{"compound": "interface between SiO₂ and Si(001)", "system": "Si dangling bond (backed by three Si, a centre of the Pb family) near the interface, 0.9 Å into the Si from interface 1, total charge 0, reaction: Si-H + H2O → Si-OH + H2", "method": "r²SCAN + harmonic transition-state theory", "remark": "one path at one site in one model; only H's modes are counted; no tunnelling; not checked against measurements", "kinetic isotope effect on the reverse rate, hydrogen over deuterium (at 125 °C)": 1.8, "kinetic isotope effect on the reverse rate, hydrogen over deuterium (at 400 °C)": 1.9}